First-principles data

| compound | space group | theory | result | measured |
|---|---|---|---|---|
| Ge3Te2Se | Pmmn | GW (G₀W₀@HSE06) | calculated minimum vertical gap between the valence and conduction bands 0.65 eV; quasi-particle pole strength at the valence band top 0.78; Z factor at the conduction band edge 0.78; calculated energy gap including spin-orbit interaction 0.49 eV; calculated direct band gap with SOC 0.57 eV | - |
| Y4TiSi2O9F6 | Cmcm | DFT-HSE06 | calculated minimum vertical gap between the valence and conduction bands 4.58 eV; calculated energy gap including spin-orbit interaction 4.58 eV | - |
| BiCdBr | Cm | DFT-HSE06 | calculated minimum vertical gap between the valence and conduction bands 1.30 eV; calculated energy gap including spin-orbit interaction 0.40 eV; calculated direct band gap with SOC 0.58 eV | - |
| TlAlS2 | C2/c | DFT-HSE06 | calculated minimum vertical gap between the valence and conduction bands 2.61 eV; calculated energy gap including spin-orbit interaction 2.31 eV; calculated direct band gap with SOC 2.39 eV | - |
| C28H24CoN18 | P-1 | DFT-HSE06 | calculated minimum vertical gap between the valence and conduction bands 4.33 eV | - |
| HfTiO4 | P-1 | GW (G₀W₀@r²SCAN) | calculated minimum vertical gap between the valence and conduction bands 5.32 eV; quasi-particle pole strength at the valence band top 0.76; Z factor at the conduction band edge 0.75; calculated energy gap including spin-orbit interaction 5.19 eV; calculated direct band gap with SOC 5.32 eV | HfTiO4 (orthorhombic, Pbcn): optical gap = 3.42 eV (film, annealed, indirect allowed transition, XPS Hf:Ti 0.38:0.62, optical absorption) |
| Zn3BeSe4 | I-42m | GW (G₀W₀@r²SCAN) | calculated minimum vertical gap between the valence and conduction bands 3.39 eV; quasi-particle pole strength at the valence band top 0.79; Z factor at the conduction band edge 0.81; calculated energy gap including spin-orbit interaction 3.27 eV; calculated direct band gap with SOC 3.27 eV | - |
| RaRh2O6 | P-31m | DFT-HSE06 | calculated minimum vertical gap between the valence and conduction bands 1.50 eV | - |
| Ba2PdCrO6 | P-3m1 | DFT-HSE06 | calculated minimum vertical gap between the valence and conduction bands 2.55 eV | - |
| Tl2B2Se7 | C2/c | DFT-HSE06 | calculated minimum vertical gap between the valence and conduction bands 2.10 eV; calculated energy gap including spin-orbit interaction 1.98 eV; calculated direct band gap with SOC 2.04 eV | - |
| Mg2Sn2AsP3 | C2 | GW (G₀W₀@r²SCAN) | calculated minimum vertical gap between the valence and conduction bands 2.11 eV; quasi-particle pole strength at the valence band top 0.75; Z factor at the conduction band edge 0.78; calculated energy gap including spin-orbit interaction 2.09 eV; calculated direct band gap with SOC 2.09 eV | - |
| K2Zr7Cl18 | P-1 | DFT-HSE06 | calculated minimum vertical gap between the valence and conduction bands 1.12 eV | - |